Simulation summary

Compound	Space group	System	Method	Remark	Result	expt.
Bi (0001)/MoN (10−10) interface	-	-	r2SCAN+rVV10	-	separation work 0.700 J/m2; adhesion work (no more than twice the surface energy of the metal) 0.622 J/m2; wetting angle θ 0 deg; equilibrium interfacial distance d0 2.22 Å	-
R-3m Bi(0001) on Fddd RuGa2(001)	-	-	r2SCAN+rVV10 with HSE06 band edges	this method failed a lab check: a barrier's change between two metals on one substrate	electron injection barrier 0.851 eV; hole injection barrier -0.262 eV	-
PtGe2 on CdSe(10-10)	-	-	r²SCAN	-	energy per unit interface area 0.986 J/m2	-
monoclinic Nb6C5	-	-	r²SCAN	-	enthalpy of formation -0.70 eV per atom	-
AgI (110)/CuInS2 (110) heterointerface	-	-	r2SCAN+rVV10 with HSE06 band edges	-	VBO (film − the substrate) -0.486 eV; CBO (film − the substrate) 0.602 eV	-
MgTi2O5 (001)/SnO2 (101) heterointerface	-	-	r2SCAN+rVV10 with HSE06 band edges	-	VBO (film − the substrate) -0.209 eV; CBO (film − the substrate) 1.39 eV	-
PdP2O6 (210) grown on Ge (100)	-	-	r2SCAN+rVV10	-	shortest interatomic distance across the interface 1.88 Å; interface dipole potential step ΔV 2.57 eV	-
V3S (100) grown on WC (10-10)	-	-	r2SCAN+rVV10	-	ideal work of separation (W_sep) 4.62 J/m2; shortest interatomic distance across the interface 1.81 Å; work function of the film minus that of the substrate -1.67 eV	-
CuScS2 (11-20) grown on TiO2 (110) (P42/mnm)	-	-	r2SCAN+rVV10	-	ideal work of separation (W_sep) 1.14 J/m2; shortest interatomic distance across the interface 2.06 Å; interface dipole potential step ΔV -0.0110 eV	-
monolayer PbI2 on Td-WTe2	-	-	r2SCAN+rVV10	-	work of separation without relaxation 0.196 J/m2; monolayer–substrate separation 3.57 Å; contact work function 4.59 eV; vacuum level shift on adding the 2D layer -0.0289 eV	-
I4/mmm TiAl3(001) on Cmc21 ZrGeTe4(010)	-	-	r2SCAN+rVV10	this method failed a lab check: work of separation	ideal work of separation (W_sep) 1.39 J/m2	-
vertical PtS2/HgI2 heterostructure of monolayers	-	-	r2SCAN+rVV10	-	binding energy per unit area 10.2 meV/Å²; interlayer distance d 3.53 Å; potential step due to the interface dipole 0.0478 eV	-
Nb3Se4 (10-10) grown on bcc W (100)	-	-	r2SCAN+rVV10	-	ideal work of separation (W_sep) 2.73 J/m2; shortest interatomic distance across the interface 2.44 Å; work function of the film minus that of the substrate -0.923 eV	-
tetragonal Mo2N	-	(105) facet	r²SCAN	-	work function 3.83 eV	Mo2N (phase not stated): work function = 5.33 eV
Pnma Ni2Si(100) on Pm-3m Ba3SnO(111)	-	-	r2SCAN+rVV10	-	ideal work of separation (W_sep) 2.47 J/m2; shortest interatomic distance across the interface 2.54 Å; work function of the film minus that of the substrate 2.18 eV	-
P-3m1 BaMg2Bi2(0001) on R-3c Al2O3(0001)	-	-	r2SCAN+rVV10	-	ideal work of separation (W_sep) 2.11 J/m2; shortest interatomic distance across the interface 2.23 Å; interface dipole potential step ΔV 0.744 eV	-
Fm-3m RbH(110) on R-3m Bi2Te2S(0001)	-	-	r2SCAN+rVV10 with HSE06 band edges	-	VBO (film − the substrate) 0.329 eV; CBO (film − the substrate) 4.00 eV	-
As1 Ba1 F1 Zn1	P4/nmm	(102) facet	r²SCAN	-	ionization potential (IP) 3.39 eV	-
Cu1 P1 Si1 Zr1	P4/nmm	(102) facet	r²SCAN	-	surface energy per unit area 1.53 J/m2	-
GaN/AlN heterostructure, coherently strained to (0001)-oriented Al0.75Ga0.25N	-	-	HSE06 + spin-orbit coupling	-	CBO (second layer − the first layer) 1.40 eV; calculated bandgap of the first layer 3.31 eV; calculated bandgap of the second layer 5.50 eV	the interface of AlN with GaN (zincblende): conduction band offset = 1.4 eV (in size, at Gamma point)
AgCl (100) grown on Sr2TiO4 (001), fit 2	-	-	r2SCAN+rVV10	-	ideal work of separation (W_sep) 0.611 J/m2; shortest interatomic distance across the interface 2.29 Å; interface dipole potential step ΔV 1.56 eV	-
Ag (111)/Cu3VS4 (110) contact	-	-	r2SCAN+rVV10 with HSE06 band edges	this method failed a lab check: a barrier's change between two metals on one substrate	electron injection barrier 1.01 eV; hole injection barrier 0.994 eV	-
InAs1−xPx (x = 0.5)/In0.1875Al0.8125As0.8125P0.1875 heterostructure, coherently strained to (001)-oriented InP	-	-	HSE06 + spin-orbit coupling	-	CBO (second layer − the first layer) 0.634 eV; VBO (first layer − the second layer) 0.225 eV; calculated bandgap of the first layer 0.834 eV; calculated bandgap of the second layer 1.69 eV	-
Ru solute in Ni at 900 K	-	-	r²SCAN	-	segregation free energy at grain boundaries (ΔF_seg) -0.238 eV; GB segregation energy at the energetically preferred site -0.385 eV; misfit volume ΔV 4.19 Å3	-
Te (10-10)/CsS (011) heterointerface	-	-	r2SCAN+rVV10 with HSE06 band edges	-	VBO (film − the substrate) 0.201 eV; CBO (film − the substrate) -2.09 eV	-
InP (110) grown on CdP2 (100)	-	-	r2SCAN+rVV10	-	ideal work of separation (W_sep) 0.558 J/m2; shortest interatomic distance across the interface 2.28 Å; interface dipole potential step ΔV 0.434 eV	-
cubic PbTiO3 (110) grown on BaSnO3 (100), fit 4	-	-	r2SCAN+rVV10	-	ideal work of separation (W_sep) 1.39 J/m2; shortest interatomic distance across the interface 2.04 Å; interface dipole potential step ΔV -0.467 eV	-
NdOBr (001) grown on TiO2 (100) (P42/mnm)	-	-	r2SCAN+rVV10	-	ideal work of separation (W_sep) 0.182 J/m2; shortest interatomic distance across the interface 2.98 Å; interface dipole potential step ΔV -0.0167 eV	-
Li2Se (110) grown on TiS3 (001)	-	-	r2SCAN+rVV10	-	ideal work of separation (W_sep) 0.265 J/m2; shortest interatomic distance across the interface 3.09 Å; interface dipole potential step ΔV 0.0451 eV	-
Ag (110)/Li2CeP2 (0001) contact	-	-	r2SCAN+rVV10 with HSE06 band edges	this method failed a lab check: a barrier's change between two metals on one substrate	electron injection barrier 0.497 eV; hole injection barrier 0.938 eV	-
Fm-3m Ba2MgWO6(110) on Fm-3m SrF2(110)	-	-	r2SCAN+rVV10	-	ideal work of separation (W_sep) 0.960 J/m2; shortest interatomic distance across the interface 2.00 Å; interface dipole potential step ΔV 2.12 eV	-
P63/mmc WS2(0001) on R-3m CuAlO2(11-20)	-	-	r2SCAN+rVV10	-	ideal work of separation (W_sep) 0.448 J/m2; shortest interatomic distance across the interface 2.74 Å; interface dipole potential step ΔV 0.0725 eV	-